crystal; symmetry; system; method; ⟨dNN⟩ [Å]; distance between the top and bottom atomic planes of the slab [Å]; min. internuclear distance [Å]
(110) Fe2CoNi4 surface; I4/mmm, No. 139; 3.5 Å film; r²SCAN; 2.369; 1.982; 2.319